Simulation summary

* single Ti adatom at a square-microfacet (A-type) step on the Al(111) surface: transition-state theory on RPBE with r2SCAN+rVV10's prefactor (remark: the same calculation in r2SCAN+rVV10 missed its lab check on barriers; the adatom is metastable, as it's lower once it enters or rearranges the surface; the prefactor is assumed, and may be tenfold off; only a scale, as the barrier is under 3 kT) rate per path of descending the step by exchange (25 °C) 1.8e+12 s⁻¹, rate per path of descending the step by exchange (100 °C) 2e+12 s⁻¹, rate per path of descending the step by exchange (250 °C) 2.3e+12 s⁻¹, rate per path of descending the step by exchange (400 °C) 2.4e+12 s⁻¹
* a single Pd adatom at a B step (with a triangular microfacet) of Cu(111): transition-state theory on PBEsol with r2SCAN+rVV10's prefactor (remark: the same calculation in r2SCAN+rVV10 missed its lab check on barriers; the prefactor is assumed, and may be tenfold off; only a scale, as the barrier is under 3 kT) rate per path of descending the step by exchange (250 °C) 1.9e+11 s⁻¹, rate per path of descending the step by exchange (400 °C) 3.1e+11 s⁻¹
* a single Sb adatom at a close-packed step of Rh(100): transition-state theory on RPBE with PBEsol's prefactor (remark: the same calculation in r2SCAN+rVV10 missed its lab check on barriers; the prefactor is assumed, and may be tenfold off) rate per path of descending the step by exchange (25 °C) 2.4e-10 s⁻¹, rate per path of descending the step by exchange (100 °C) 6.5e-06 s⁻¹, rate per path of descending the step by exchange (250 °C) 0.73 s⁻¹, rate per path of descending the step by exchange (400 °C) 460 s⁻¹
* single Zr adatom at a square-microfacet (A-type) step on the Ru(0001) surface: transition-state theory on PBEsol (remark: the same calculation in r2SCAN+rVV10 missed its lab check on barriers; the prefactor is assumed, and may be tenfold off) rate per path of descending the step by exchange (25 °C) 120000 s⁻¹, rate per path of descending the step by exchange (100 °C) 3.6e+06 s⁻¹, rate per path of descending the step by exchange (250 °C) 1.7e+08 s⁻¹, rate per path of descending the step by exchange (400 °C) 1.4e+09 s⁻¹
* single V adatom at a step running parallel to the close-packed rows of V(110): transition-state theory on RPBE with PBEsol's prefactor (remark: the same calculation in r2SCAN+rVV10 missed its lab check on barriers; functionals disagree on its spin; the prefactor is assumed, and may be tenfold off) rate per path of descending the step by exchange (25 °C) 1.3e+07 s⁻¹, rate per path of descending the step by exchange (100 °C) 1.5e+08 s⁻¹, rate per path of descending the step by exchange (250 °C) 2.4e+09 s⁻¹, rate per path of descending the step by exchange (400 °C) 1.1e+10 s⁻¹
* single Sn adatom at a square-microfacet (A-type) step on the Zn(0001) surface: transition-state theory on PBEsol with r2SCAN+rVV10's prefactor (remark: the same calculation in r2SCAN+rVV10 missed its lab check on barriers; the prefactor is assumed, and may be tenfold off; only a scale, as the barrier is under 3 kT) rate per path of descending the step by exchange (25 °C) 1.9e+12 s⁻¹, rate per path of descending the step by exchange (100 °C) 2e+12 s⁻¹, rate per path of descending the step by exchange (250 °C) 2e+12 s⁻¹, rate per path of descending the step by exchange (400 °C) 2e+12 s⁻¹